Calculations on CoVO4 in Cmmm, #65 ((100) biaxial strain, ε = +1%) with PBEsol yield an average volume per atom of 9.1 Å^3/atom. Calculations on Ga3AsTe3 in R3m with r2SCAN (remark: doubtful: it relaxed to a cell whose proportions differ from the given one's by over 8%) yield an average volume per atom of 31.7 Å^3/atom.